Computed values

| compound | case | functional | remark | vertical transition level relative to the valence band maximum of InAs, q = -1 → -2 [eV] | ionic relaxation energy in charge state -2 after a vertical transition from charge state -1 [eV] | vertical transition level relative to the valence band maximum of InAs, q = -2 → -1 [eV] | ionic relaxation energy in charge state -1 after a vertical transition from charge state -2 [eV] | mass-weighted distortion ΔQ (-1/-2) [amu^½ Å] |
|---|---|---|---|---|---|---|---|---|
| an As vacancy near the interface of HfO2 on In-terminated InAs(001) | 8.1 Å into the InAs from interface 1, the upper cation-terminated (001) face of InAs against HfO2, at a site bonded to 4 In | HSE06 hybrid DFT | one site in one model; one charge is only metastable; this method missed its lab check | 1.31 | 0.13 | 1.03 | 0.15 | 3.8 |